Calculated properties

formula & symmetry & system & expt. & theory & remark & result \\
\hline
Ca₂Sr₂IBr₇ & Cm & - & - & rVV10 & without LO-TO splitting & ω_max(Γ) 211 cm⁻¹ \\
AgRhMo₆ & Pm3̄ & - & - & optB86b-vdW & - & electronic density of states near the Fermi level (within about 0.2 eV) 1.168 states/eV per atom \\
Cu7Al & Fm-3m & - & - & AM05 & - & electronic density of states near the Fermi level (within about 0.2 eV) 0.262 states/eV per atom \\
Re₃S₅Se & P3m1 & - & - & optPBE-vdW & - & volume 19.4 A^3/atom \\
In₂Ag₂Te₃Se & C2 & - & - & SevenNet-0 (machine-learned potential) & - & isotropic aggregate VS 1.257 km s⁻¹; Debye temperature from elastic constants 130.9 K \\
PbSn₂SiO₈ & C2/m & - & - & HSE & - & theoretical bandgap energy 2.02 eV \\
TaO₂At & Cmcm & - & - & r²SCAN+D3(BJ) & - & electron effective mass m* 0.48 m₀ \\
Al₃GaAs₂PSb & Pm & biaxial ε∥ = -1%, (001) plane & - & GGA-PBEsol & doubtful: the gap is so narrow that the bands may be crossed or inverted & theoretical smallest direct gap 0.144 eV \\
MnP-type NiSi & Pnma & -2% uniaxial strain along [001] & - & r²SCAN+rVV10 & - & electronic density of states near the Fermi level (within about 0.2 eV) 0.231 states/eV per atom; total energy per atom referenced to zero strain 2.249 meV/atom; stress along the uniaxial loading direction (positive for tension) -3.196 GPa \\
ZnPdCaGe & R3m & - & - & r²SCAN & - & phonon contribution to the basal-plane electrical resistivity at 300 K 31.43 uOhm cm; c-axis electron-phonon resistivity at 300 K 59.03 uOhm cm; EPC constant λ 0.734; conduction-electron mean free path at 300 K 4.276 nm \\
RhAsSe & P2₁3 & - & - & r²SCAN+D3(BJ)-ATM & - & static εr 22.3 \\
Nb₂Zr & Fmmm & - & - & r²SCAN & - & calculated density 7.771 g cm⁻³; ⟨dNN⟩ 2.861 Å; mean bond length at the Zr site for 14-fold coordination 3.177 Å \\
LiNaClBr & Pmm2 & - & - & GGA-PBEsol & - & highest phonon frequency at q = 0 for the cell used in the calculation 325.2 cm⁻¹; E_mix (ref. Li₂ClBr and Na₂ClBr, both P4̄m2) 10.14 meV/atom \\
Ti4CrC4 & I4/m & - & - & GGA-PBEsol & - & magnetization M 0.19 Bohr magnetons per atom \\
Cu₄Ni₅CoLa₂ & Cmmm & - & - & GGA-PBEsol & - & magnetization M 0.10 Bohr magnetons per atom \\
Ni₂CuTa₄ & Cmmm & - & - & GGA-PBEsol & - & bulk modulus K 221 GPa \\
Zr2NbAu & P4/mmm & - & - & GGA-PBEsol & without LO-TO splitting & ω_max(Γ) 203 cm⁻¹ \\
Pb₂SbBr & R3̄m & - & - & PET-OMAD-S (machine-learned potential) & - & lowest optical-branch frequency at the BZ center (negative for an imaginary mode) 47.29 cm⁻¹ \\
MoRe8 & I4/mmm & - & - & GGA-PBEsol & - & enthalpy of formation 0.27 eV per atom \\
TlBiTe2 & R3m & - & - & HSE & - & lowest optical-branch frequency at the BZ center (negative for an imaginary mode) 36.08 cm⁻¹ \\
zinc-blende CdSe & F-43m & -1.5% biaxial strain in the (111) plane & unstrained CdSe (sphalerite, F-43m): band gap = 1.7 eV (300 K, direct) & PBE0 & - & theoretical bandgap energy 1.87 eV \\
PbTi₈Ge₃ & Imm2 & - & - & MACE-MPA-0 (machine-learned potential) & - & enthalpy of formation -0.41 eV per atom \\
SnHgCuNaS₄ & I4̄ & - & - & GGA-PBEsol & without LO-TO splitting & ω_max(Γ) 333 cm⁻¹ \\
Zr₄TiS₃Se₇ & P3m1 & - & - & HSE06+D3(BJ) & - & volume 22.4 A^3/atom \\
Be₂Ca₃BaN₄ & Amm2 & - & - & r²SCAN & - & volume 16.1 A^3/atom \\
Sc4TiO4 & I4/m & - & - & PBEsol+DMFT & - & largest long-lived d-shell local moment in the paramagnetic state 0.388 Bohr magnetons; max. d-shell μ_inst 1.585 Bohr magnetons; quasiparticle mass renormalization 1.170 \\
AlNi₄ZnP & P4/mmm & - & - & r²SCAN+rVV10 & - & electronic density of states near the Fermi level (within about 0.2 eV) 0.630 states/eV per atom \\
La₂SrF₈ & C2/m & - & - & r²SCAN & doubtful & reciprocal of the direction-averaged inverse hole effective mass 1.917 m₀ \\
RhVMo₂ & P4/mmm & - & - & DFT-LDA & - & theoretical bandgap energy 0.00 eV \\
Ge5Si & P21 & - & - & r²SCAN & without LO-TO splitting & ω_max(Γ) 390 cm⁻¹ \\
Sr₆STeSe₄ & C2/m & - & - & SCAN & doubtful: it includes the strain energy of another functional's geometry & enthalpy of formation -2.28 eV per atom \\
AlRuMo₆C₄ & P6̄m2 & - & - & GGA-PBEsol & - & lowest optical-branch frequency at the BZ center (negative for an imaginary mode) 51.25 cm⁻¹ \\